Computed values

Task: estimate the transition-state theory on r2SCAN+rVV10 result for a single Ta adatom on the Cu(100) surface (remark: this method missed its lab check on barriers; functionals disagree on its spin; the prefactor is assumed, and may be tenfold off).
Answer: rate per path of exchange with a surface atom (25 °C) 80 s⁻¹, rate per path of exchange with a surface atom (100 °C) 10000 s⁻¹, rate per path of exchange with a surface atom (250 °C) 2.6e+06 s⁻¹ and rate per path of exchange with a surface atom (400 °C) 5.5e+07 s⁻¹